Compound & Space group & Method & Result \\
\hline
Sc5Ga2Sn & I4/mcm, no. 140 & DFT-r2SCAN & resistivity times mean free path along worst axis 35.6 ×10⁻¹⁶ Ω m²; spin polarisation of current 12 % \\
Ti4InC2Se & P-6m2, no. 187 & DFT-r2SCAN & resistivity times mean free path along worst axis 53.8 ×10⁻¹⁶ Ω m² \\
Ru3CuAl4 & Pmmm, no. 47 & DFT-r2SCAN & resistivity times mean free path along worst axis 20.7 ×10⁻¹⁶ Ω m² \\
Sr2Au3Zn & Fmmm, no. 69 & DFT-r2SCAN & resistivity times mean free path along worst axis 21.3 ×10⁻¹⁶ Ω m² \\
Sr4Pd3P & Pmm2, no. 25 & DFT-r2SCAN & resistivity times mean free path along worst axis 89.9 ×10⁻¹⁶ Ω m² \\
LaRhPdSn & P-6m2, no. 187 & DFT-r2SCAN & resistivity times mean free path along worst axis 29.4 ×10⁻¹⁶ Ω m² \\
Zr4CoNiBi2 & Pm, no. 6 & DFT-r2SCAN & resistivity times mean free path along worst axis 40.9 ×10⁻¹⁶ Ω m² \\
Ag5Zn6Al & C2/m, no. 12 & DFT-r2SCAN & resistivity times mean free path along worst axis 10.8 ×10⁻¹⁶ Ω m² \\
Sc2Fe5ZnB2 & P4/mbm, no. 127 & DFT-r2SCAN & resistivity times mean free path along worst axis 28.8 ×10⁻¹⁶ Ω m²; spin polarisation of current 43 % \\
Ba2Pd4GeSb3 & P-4m2, no. 115 & DFT-r2SCAN & resistivity times mean free path along worst axis 40.2 ×10⁻¹⁶ Ω m² \\
PdAgAu14 & Amm2, no. 38 & DFT-r2SCAN & resistivity times mean free path along worst axis 12.9 ×10⁻¹⁶ Ω m² \\
Nb2Pd & Fmmm, no. 69 & DFT-r2SCAN & resistivity times mean free path along worst axis 12.1 ×10⁻¹⁶ Ω m² \\